Within r²SCAN+rVV10, monoclinic Pt2GaSe5F [Pm] is found to have a net magnetic moment μ of 0.00 Bohr magnetons per atom.
Within DFT-r2SCAN, KBa3Sr4Ta2V6O24 [R-3m] is found to have a net magnetic moment μ of 0.17 Bohr magnetons per atom.